crystal & case & functional & breaking Ni-N bond distance at the TS [Å] & imaginary frequency of the transition state (magnitude, rigid slab) [cm-1] & net charge on the adsorbate at the saddle point (Bader partitioning) [e] & ΔE$_{ZPE}$‡ for the forward reaction [eV] \\
\hline
reaction NiCp(NO)* → Ni(Cp)* + NO* on Al/Ni-terminated NiAl(110) precovered with 2.1 CH3CH(CH2)CH3 per nm² & 0.94 nm² cell & rev-vdW-DF2 & 2.64 & 133 & -1.86 & -0.05 \\